Simulation summary

| crystal | space group | case | method | remark | integrated p spin density inside the atomic PAW sphere [electrons] |
|---|---|---|---|---|---|
| monoclinic HfO₂ | - | S_O-Cuᵢ complex, charge +2, spin 1/2, on the O site with 3 Hf at a mean 2.08 Å, about C1 symmetry, nucleus: O with 3 Hf at 2.08 to 2.10 Å, 4.67 Å from the atom with the most spin | HSE06 | - | 0.010 |
| wurtzite AlN | P63mc | O on N's site next to Y on Al's site, charge 0, spin 1/2, about C1 symmetry, nucleus: N with 4 Al at 1.86 to 1.91 Å, 1.91 Å from the atom with the most spin | HSE06 | this charge is never the stable one | 0.032 |
| monoclinic Ga₂O₃ | - | In_Ga-Mg_Ga complex, charge +1, spin 1, on the Ga site with 6 O at a mean 2.00 Å and the Ga site with 6 O at a mean 2.00 Å, about C1 symmetry, nucleus: O with 2 Ga at 1.92 to 2.12 Å and 1 Mg at 2.15 Å, with the most spin | HSE06 | - | 0.701 |
| α-Al₂O₃ | - | Ge_Al-La_Al complex, charge 0, spin 1/2, about C1 symmetry, nucleus: O with 3 Al at 1.84 to 1.98 Å, 1 Ge at 2.15 Å and 1 La at 2.82 Å, 2.15 Å from the atom with the most spin | HSE06 | this charge is never the stable one | 0.105 |
| baddeleyite (ZrO₂) | - | N_O-Sc_Zr complex, charge -1, spin 1/2, on the O site with 4 Zr at a mean 2.21 Å, about C1 symmetry, nucleus: N with 3 Zr at 2.15 to 2.21 Å and 1 Sc at 2.56 Å, part of the defect and with the most spin | HSE06 | this charge is never the stable one | 0.508 |